Computed values

1. amorphous InGaZnO4 cooled from the melt at 270 K/ps, O atom (bonded to 3 In and 1 Zn; 2.78 Å from the defect) at an O vacancy (charge 0; the missing O was bonded to 2 In and 2 Zn; nearest metals In at 1.4 Å, Zn at 2.0 Å, Zn at 2.0 Å, Zn at 3.3 Å and Ga at 3.3 Å): HSE06 on r2SCAN geometries (remark: such values missed their lab check; a learned potential made the glass; the structure isn't a minimum in HSE06; includes a lasting rearrangement of the glass) C_Q (e²qQ/h) of ¹⁷O -3.13 MHz
2. a-SiO2 with a surface OH coverage of 4.1 per nm², H2O adsorbed on a full inhibitor layer of 1,2,4-triazole (bound by triazole + OH* → C2H2N3* + H2O; 3.4 per nm²), 1.45 nm² surface unit cell: r2SCAN+rVV10 (remark: one patch of a glass that a learned potential made; the slab has a lower form) shift in the slab cell's dipole moment caused by adsorption (positive end towards vacuum counted as positive) 0.30 e Å, ZPE correction to E_ads 0.12 eV, harmonic adsorption entropy at 250 °C and 1 bar -165 J/(mol K)